Calculated properties

Cu$_3$AgO$_2$ in R$\bar{3}$m / DFT-PBEsol (remark: doubtful: the cell and its end members may not have kept one structure) / formation energy referenced to the Pn$\bar{3}$m phases of Cu$_2$O and Ag$_2$O: -27.07 meV/atom